Computed values

formula	space group	system	theory	remark	²⁹Si a_iso [MHz]	²⁹Si anisotropic HFCC A_aniso (A∥ = A_iso + 2A_aniso) [MHz]
diamond cubic Si	Fd-3m	Sn on Si's site next to interstitial Cr, charge +1, spin 5/2, about C2v symmetry, nucleus: Si with 4 Si at 2.33 to 2.35 Å, 4.8 Å from the atom with the most spin, mean of 2 alike	HSE06	the isotropic part lacks core polarization	-3.07	-0.16
4H-SiC	-	Tc substitutional on Si (TcSi), 4H polytype, charge 0, spin 1/2, on the quasi-cubic site of Si, about C1 symmetry, nucleus: Si with 4 C at 1.88 to 1.90 Å, 3.02 Å from the atom with the most spin	PBEsol on HSE06 geometries	the isotropic part lacks core polarization	-51.8	-3.56